DFT results

Q: What does rev-vdW-DF2//r2SCAN+rVV10 give for CH₄ adsorbed on monolayer WSe₂ (freestanding) (coverage 0.66 per nm², intact) (remark: not checked against measurements)?
A: The adsorption energy (negative if bound) is -0.11 eV.